DFT results

4H-SiC (P63mc) doped with boron to 1.0×10²¹ cm⁻³ (2.08% of the carbon sites), charge-neutral periodic doping, quasicubic site bonded to 4 silicon atoms, cell fixed to the undoped r2SCAN lattice, dopant site symmetry 3m, no spin-orbit interaction by r²SCAN (remark: not checked against measurements; another form is close in energy, and other methods may prefer it) → doping-induced valence band edge shift (aligned at the host cores) 0.206 eV, Bloch spectral weight of the VB edge 77 %, fraction of the valence band edge state on boron 10 %, doping-induced conduction band edge shift (aligned at the host cores) 0.072 eV, fraction of spectral weight preserved at the conduction band edge 99 %, B character of the CBM 0.5 %
InGaZnO4 (R3m) with Ti on 4% of the Ga sites (4.9×10²⁰ cm⁻³), crystal with Ga and Zn in separate layers, periodic array of neutral dopants, at the undoped r2SCAN lattice, no spin-orbit coupling by LAK on r²SCAN geometries (remark: not checked against measurements) → doping-induced valence band edge shift (aligned at the host cores) -0.020 eV, Bloch spectral weight of the VB edge 96 %, fraction of the valence band edge state on titanium 0.1 %, doping-induced conduction band edge shift (aligned at the host cores) 0.027 eV, fraction of spectral weight preserved at the conduction band edge 99 %, Ti character of the CBM 0.3 %